BiIn5Ni2Pd2 (P3m1)
functional: PBEsol
formation energy: -0.25 eV/atom

CoLa3Mg3Pd2 (P-62m)
functional: HSE06
remark: doubtful: it includes the strain energy of another functional's geometry
formation energy: -0.42 eV/atom